According to PET-OMAD-S (machine-learned potential), B1 LaSe (remark: without LO-TO splitting) has a highest-frequency Γ mode without LO–TO splitting of 161 cm^-1.
At the r2SCAN meta-GGA level, Mg5Zn (P-6m2) shows a unit-cell edge length a of 3.151 Å, a c-axis length of 14.71 Å, a mass per unit volume of 2.453 g cm⁻³ and a mean NN distance of 2.993 Å.